Computed values

- monoclinic HfO2 in P21/c, Ba on Hf's site next to S on O's site, charge +4, at a 3-fold site of O, C1 symmetry: RPBE at r²SCAN's lattice mean S–O distance (defect S to 3 O neighbours) 1.571 Å
- zinc-blende SiGe in F-43m, #216, P–Sb defect pair (P_Ge–Sb_Si), an ordered alloy, charge +1, spin 1/2, about C3v symmetry, nucleus: Ge with 4 Si at 2.39 to 2.40 Å, 8.19 Å from the atom with the most spin, mean of 3 alike: DD-PBE0 on HSE06 geometries site spin magnetisation (Voronoi-cell integration) 0.015 electrons
- V_O with NH added near the interface between amorphous SiO2 and β-Ga2O3(-201), 1.0 Å into β-Ga2O3 from interface 1: r2SCAN (remark: one site in one model; shallow levels aren't counted; the passivant doesn't stay bonded at the defect; a charge that is stable in HSE06 wasn't tried in r2SCAN) stable charge state q for E_F at valence-band maximum of β-Ga2O3 1 e, most stable charge state q with Fermi level at the conduction-band minimum of β-Ga2O3 0.00 e
- AlGaSb2 in P-4m2, #115, C replacing Sb, atomically ordered alloy, growth limit most favourable to defect formation, carbon and antimony chemical potentials of 0 and -0.09 eV, respectively, measured from the elements: r²SCAN+rVV10 with HSE06 band edges + a hydrogenic model with r²SCAN's band mass (remark: not checked against measurements) E_form at the VBM (q = 0) 2.54 eV
- amorphous indium-gallium oxide (1:1 In:Ga), O atom (bonded to 2 In and 1 Ga; 2.93 Å from the defect) at interstitial H (charge -1; as H on metal; nearest metals Ga at 1.7 Å, In at 1.8 Å, Ga at 2.7 Å, In at 3.1 Å and Ga at 3.3 Å): HSE06 on r²SCAN geometries (remark: such values missed their lab check; a learned potential made the glass; usually not the lowest form at this charge; includes a lasting rearrangement of the glass) oxygen-17 quadrupolar coupling C_Q 6.18 MHz
- heavily doped InGaZnO4 (R3m) in which 1.4×10²¹ lead atoms per cm³ replace 11.1% of the gallium atoms, crystalline, Ga and Zn in distinct layers, ordered neutral dopants, lattice constants fixed at pristine r2SCAN values, SOC neglected: LAK on r²SCAN geometries (remark: not checked against measurements; its carriers are neither clearly free nor bound) spin magnetic moment per dopant atom 0.93 Bohr magnetons, local magnetization on Pb 0.28 Bohr magnetons, magnetic moment on the neighbours of Pb 0.53 Bohr magnetons
- gas-phase conversion of the N,N'-dimethylacetamidinate complex Rh(Me-amd)(CO) to RhH(Me-amd)(SH)(CO) by oxidative addition of H2S, Me-amd: N,N'-dimethylacetamidinate: ωB97M-V//ωB97X-D3(BJ) (remark: this method missed its lab check on activation energies) H(TS) − ΣH(isolated starting reactants) at 298 K for step 2 of 2 on the singlet path -98.0 kJ mol⁻¹
- substitutional B–Sc pair on Ga sites at the 180° (21-30) domain wall of wurtzite GaN, IDB*-type boundary kinked every 2½ cells, advancing by displacement of its kinks, defect in the 0 charge state occupying (0.333, 0.667, 0) and (-0.667, -0.333, 0) of the non-polar parent structure's cell, 87 Å² of wall per defect: r²SCAN+rVV10 (remark: not checked against measurements) overall energy barrier for the domain wall to pass the defect, easier direction 1.468 eV, overall activation energy for the domain wall to cross the defect, harder direction 1.468 eV, DW migration barrier, defect-free, same wall area 1.138 eV
- a single Mn adatom at a B step (with a triangular microfacet) of Ag(111): transition-state theory on PBEsol with r²SCAN+rVV10's prefactor (remark: the same calculation in r2SCAN+rVV10 missed its lab check on barriers) Γ_edge per path for hops along the step foot at 25 °C 5.8e+07 s⁻¹, Γ_edge per path for hops along the step foot at 100 °C 4.7e+08 s⁻¹, Γ_edge per path for hops along the step foot at 250 °C 5e+09 s⁻¹, Γ_edge per path for hops along the step foot at 400 °C 1.9e+10 s⁻¹
- bare W(110), one impact of a neutral 5 eV F atom, incident along the normal, on a line that passes 0.87 Å from W at the top and 0.84 Å from W 2.1 Å below the top, slab at 0 K, depths below the host's highest atom, negative above it: r²SCAN molecular dynamics (remark: one trajectory, not a mean) slab KE at t = 1.1 fs 0.00 eV, slab KE at t = 8.3 fs 0.01 eV, slab KE at t = 15 fs 0.03 eV, slab KE at t = 22.4 fs 0.25 eV, slab KE at t = 23.7 fs 0.52 eV, slab KE at t = 32 fs 1.64 eV
- wurtzite GaN in P63mc, #186, B–F defect pair (B_Ga–F_N), charge +1, spin 1/2, about C1 symmetry, nucleus: Ga with 4 N at 1.93 to 1.96 Å, 3.15 Å from the atom with the most spin: DD-PBE0 on HSE06 geometries (remark: this charge is never the stable one) ⁶⁹Ga quadrupole coupling constant 3.15 MHz, site spin magnetisation (Voronoi-cell integration) 0.011 electrons
- periclase (MgO), Al–Na defect pair (Al_Mg–Na_Mg), lowest formation energy configuration for each q: r2SCAN (remark: not checked against measurements) relaxation volume of the defect with charge 0 0.5 Å3, lowest (most negative or least positive) strain derivative of the formation energy among defect orientations, (001) biaxial tension, q = 0 -9 meV/%, maximum dE_f/dε over defect orientations for biaxial tensile strain in the (001) plane, charge state 0 -3 meV/%, rate of change of the formation energy with uniaxial-stress tensile strain along [110], q = 0, lowest value over orientations -13 meV/%, strain derivative of the defect formation energy for uniaxial stress along [110] (tensile strain positive), charge state 0, maximum over defect orientations 10 meV/%
- a Si vacancy near the interface of HfO2/SiO2 on Si0.75Ge0.25(001) strained to Si, 3.1 Å into the Si0.75Ge0.25 from interface 1, the upper (001) face of Si0.75Ge0.25 against SiO2: r2SCAN (remark: one site in one model; one charge is only metastable; the same calculation in HSE06 missed its lab check) ε(+1/0) − E_VBM, Si0.75Ge0.25 -0.21 eV
- amorphous 1:2:1 indium-gallium-zinc oxide, Zn atom (bonded to 4 O; 2.41 Å from the defect) at interstitial H (charge -1; as H on metal; nearest metals Zn at 1.7 Å, Ga at 1.9 Å, Zn at 2.4 Å, Ga at 2.5 Å and In at 3.4 Å): r2SCAN (remark: such values missed their lab check; a learned potential made the glass; usually not the lowest form at this charge) C_Q (e²qQ/h) of ⁶⁷Zn -16.5 MHz, quadrupolar asymmetry 0.67
- Al3Ru2 in I4/mmm, #139, vacancy-assisted Si migration, Si substituting for Ru together with an Ru vacancy as the initial state, whose lowest-energy solute-vacancy complex places Si on an Al site: r2SCAN Bader charge on Si at the saddle point 0.50 e, m_Si at the TS 0 Bohr magnetons, relaxation volume at the saddle point 6.1 Å3, shortest Si–Ru separation in the transition-state geometry 2.32 Å, shortest Si–Al separation in the transition-state geometry 2.58 Å
- β-Si3N4(0001) facet functionalized with F at 6.0/nm² and NH at 6.0/nm², ligand transfer F* + AlCl2(CH3) → Cl* + AlFCl(CH3), which hands Cl to a top Si atom (originally bonded to 3 N and 1 F), 1.50 nm² supercell: RPBE//r²SCAN+rVV10 (remark: r2SCAN+rVV10 missed its lab check on barriers; a higher saddle may lie on the way; a lower path may exist) activation barrier relative to the adsorbed state 1.59 eV, energy of the transition state relative to the isolated reactants 1.60 eV, reverse activation energy from the adsorbed products 1.14 eV
- 4H-SiC, Si–Si defect pair (Si_C–Si_C), 4H polytype, charge 0, Cs symmetry, atom: the defect's Si, with 4 Si as neighbours: r2SCAN largest eigenvalue of the on-site force-constant matrix (all other atoms held fixed) 29.9 eV/Å², on-site force constant along the intermediate principal axis (all other atoms fixed) 27.8 eV/Å², lowest eigenvalue of the single-atom Hessian (all other atoms frozen) 24.2 eV/Å²
- substitutional Nb on one Al site 5.7 Å below the Al-terminated NiAl(100) surface: RPBE on rescaled rev-vdW-DF2 geometries (remark: the same calculation in rev-vdW-DF2 missed its lab check on pure metals; the clean slab may be magnetic) formation energy of substitutional Nb on the Al site (referenced to the elemental solids) 1.57 eV
- wurtzite AlN in P63mc, Cr on Al's site, net spin 3 μB at charge 0 and 4 μB at charge -1: HISS + one-dimensional multiphonon theory with HSE06 coupling (remark: such values missed their lab check badly, and real capture can be far faster) direct multiphonon electron capture cross-section at 300 K, charge state 0 5.5e-23 cm²
- bare In0.5Ga0.5As(110) surface, C atom (bonded to 3 H and Si; one of 3 alike) of intact adsorbed SiMe3(NMe2), coverage 0.69 × 10¹⁴ cm⁻²: r²SCAN ΔSCF on r²SCAN+rVV10 geometries (remark: its lab check passed, but had no case like this; the alloy is an ordered stand-in) C 1s core ionization energy (relative to the vacuum level of the surface with no adsorbate, calibrated using one experimental peak) 289.46 eV
- the gas-phase reaction TaCl4(O2CH) → TaCl4 + O2CH: CCSD(T)//PBE0-D3(BJ) (remark: not checked against measurements; a large T1 diagnostic; the program warned about an electronic state) bond dissociation enthalpy, ΔH_298 419.8 kJ mol⁻¹
- α-quartz GeO2 in P3121, N on O's site next to N on O's site, charge +1, spin 1/2, about C1 symmetry, nucleus: O with 2 Ge at 1.73 to 1.75 Å, 2.72 Å from the atom with the most spin: PBEsol on HSE06 geometries isotropic hyperfine interaction with the oxygen-17 nucleus -24.3 MHz, ¹⁷O anisotropic hfi parameter (A∥ − a)/2 -2.17 MHz, oxygen-17 quadrupole coupling constant (QCC) -7.35 MHz, site spin magnetisation (Voronoi-cell integration) 0.015 electrons
- heavily doped AlAs (F-43m) with 3.12% substitution of Al by Mg ([Mg] = 6.8×10²⁰ cm⁻³), neutral dopants in a periodic supercell, undoped r2SCAN lattice parameters, without SOC: r2SCAN (remark: not checked against measurements) E_V − E_F 0.125 eV, conduction band minimum relative to the Fermi level 1.908 eV
- amorphous 1:4:1 indium-gallium-zinc oxide, O atom (bonded to 2 Ga and 1 Zn; 3.93 Å from the defect) at interstitial H (charge +1; as a hydroxyl; nearest metals Ga at 2.3 Å, Ga at 2.6 Å, In at 2.7 Å, Zn at 3.0 Å and Ga at 3.2 Å): LAK on r²SCAN geometries (remark: such values missed their lab check; a learned potential made the glass) oxygen-17 quadrupolar coupling C_Q 4.70 MHz
- PtAl2 in Fm-3m, free-standing 1.46 nm thick (110) film, 7 atomic layers, 300 K, current along [1-10]: RPBE on rescaled r²SCAN geometries (remark: not checked against measurements) width-normalised Sharvin conductance G_Sh/W 12.5 G₀/nm, Sharvin conductance per unit area 0.654 ×10¹⁵ S/m², Sharvin conductance per unit area relative to the bulk value 0.756, σ/σ_bulk (same constant τ) 0.579
- clean AlN(10-10), neutral B atom on Al's site, 1.23 nm² cell: HSE06-D3(BJ)//r²SCAN+rVV10 (remark: r2SCAN+rVV10 missed its lab check) E_seg(6→surface), negative = favourable -2.30 eV, E_seg (layer 6 → layer 2), negative if favorable -0.54 eV, segregation energy from the 6th to the 3rd atomic layer, negative if favorable -0.12 eV, energy change on moving the atom from the sixth to the fourth layer -0.12 eV
- amorphous indium-zinc oxide (1:2 In:Zn), O atom (bonded to 1 In and 3 Zn; 3.71 Å from the defect) at an O vacancy (charge +2; the missing O was bonded to 4 Zn; nearest metals Zn at 2.0 Å, Zn at 2.4 Å, Zn at 2.8 Å, Zn at 2.8 Å and Zn at 3.1 Å): HSE06 on r²SCAN geometries (remark: such values missed their lab check; a learned potential made the glass; includes a lasting rearrangement of the glass; the sign means little, as η is near 1) oxygen-17 quadrupolar coupling C_Q -2.65 MHz
- Si(100)-(2×1) surface with one NH2 and one H per dimer (all NH2 on the same side of the dimer row), etch step (*Si)2(*SiH)Si(NH2) + HF(g) + HF(g) → (*Si)(*SiH)SiF(NH2) + *SiH + HF(g) (HF breaking the Si-Si back bond, with a second HF as the proton's relay), cell area 1.18 nm²: r²SCAN+rVV10 (remark: its k-points omit Γ, so the gap may be too wide) energy of the highest occupied state of the initial slab, referenced to vacuum -4.53 eV, slab LUMO energy vs. vacuum before the reaction step -3.02 eV, vacuum-referenced energy of the slab's highest occupied state after reaction and desorption of any volatile product -4.54 eV, slab LUMO energy vs. vacuum after reaction, with any gas-phase product removed -2.87 eV
- amorphous Ga2O3, O atom (neighbours Ga at 1.84 Å (which has 4 O), Ga at 1.96 Å (4 O), Ga at 2.08 Å (6 O); 2.44 Å from the defect) at interstitial H (charge -1; as H on metal; nearest metals Ga at 1.6 Å, Ga at 1.9 Å, Ga at 2.9 Å, Ga at 3.0 Å and Ga at 3.4 Å): LAK on r²SCAN geometries (remark: such values missed their lab check; a learned potential made the glass; usually not the lowest form at this charge; includes a lasting rearrangement of the glass; the sign means little, as η is near 1) oxygen-17 quadrupolar coupling C_Q 3.90 MHz, quadrupolar asymmetry 0.90
- Si-Si bond cleavage in SiH(SiH3)2-SiH3 (a cluster model of silicon) by OH⁻ in aqueous solution, 1 extra explicit H2O, etchant concentration 1 mol/L, stepwise via adduct: ωB97M-V/C-PCM//B3LYP-D4 (remark: this method missed its lab check; with so few waters the barrier may be far off) maximum Gibbs energy rise from the reactants or any minimum to a later transition state at 25 °C 32.6 kJ mol⁻¹, log10(k_Eyring/s⁻¹) per bond at 25 °C with 1 mol/L etchant 7.1
- gaseous P(SiH3), name: (silyl)phosphorus: binary-encounter-Bethe (BEB) theory on G0W0 levels//ωB97X-D3(BJ) (remark: not checked against measurements) Maxwellian electron-impact ionization rate coefficient at T_e = 2 eV 3.4e-16 m³/s, Maxwellian electron-impact ionization rate coefficient at T_e = 3 eV 2.7e-15 m³/s, Maxwellian electron-impact ionization rate coefficient at T_e = 5 eV 1.6e-14 m³/s, Maxwellian electron-impact ionization rate coefficient at T_e = 10 eV 7.4e-14 m³/s
- α-Al2O3 in R-3c, #167, Ga–Zr defect pair (Ga_Al–Zr_Al), charge 0, spin 1/2, about C1 symmetry, nucleus: Al with 6 O at 1.80 to 2.00 Å, 3.25 Å from the atom with the most spin: r²SCAN on HSE06 geometries (remark: this charge is never the stable one) ²⁷Al quadrupolar coupling constant -4.30 MHz, site spin magnetisation (Voronoi-cell integration) 0.005 electrons